Calculated properties

β-phase Ga<sub>2</sub>O<sub>3</sub> (C2/m) at a doping level of 1.6×10²¹ cm⁻³ (F substituting for 2.78% of the O atoms) (periodic array of neutral dopants, site beside 3 Ga (1 of them tetrahedral), at the undoped r2SCAN lattice, site symmetry m) was studied in r²SCAN (remark: not checked against measurements; another form is close in energy, and other methods may prefer it), where its mean NN distance d<sub>NN</sub> of F equals 2.084 Å, its shortest bond length around F equals 1.935 Å, its longest F nearest-neighbor bond length equals 2.159 Å, its deviation of the fluorine position from the ideal site equals 0.11 Å, its mean nearest-neighbour distance at the substitution site in the pristine host equals 1.909 Å and its average relative change in lattice parameter for an unconstrained cell equals 0.400 %.

monoclinic Ga<sub>2</sub>O<sub>3</sub> (β phase, C2/m) with a substitutional F density of 9.5×10²⁰/cm³ (1.67% of the O lattice sites) (periodic array of neutral dopants, site beside 3 Ga (1 of them tetrahedral), at the undoped r2SCAN lattice, site symmetry m) was studied in r²SCAN (remark: not checked against measurements; another form is close in energy, and other methods may prefer it), where its mean NN distance d<sub>NN</sub> of F equals 2.091 Å, its shortest bond length around F equals 1.933 Å, its longest F nearest-neighbor bond length equals 2.170 Å, its deviation of the fluorine position from the ideal site equals 0.11 Å, its mean nearest-neighbour distance at the substitution site in the pristine host equals 1.909 Å and its average relative change in lattice parameter for an unconstrained cell equals 0.244 %.

P63mc ZnO containing 1.2×10²¹ cm⁻³ of F_O substitutional defects (2.78% of O sites) (regular array of uncharged dopant atoms, r2SCAN-optimized cell of the undoped host, site point group 3m) was studied in r²SCAN (remark: not checked against measurements), where its mean NN distance d<sub>NN</sub> of F equals 2.160 Å, its shortest bond length around F equals 2.153 Å, its longest F nearest-neighbor bond length equals 2.182 Å, its deviation of the fluorine position from the ideal site equals 0.00 Å and its mean nearest-neighbour distance at the substitution site in the pristine host equals 1.973 Å.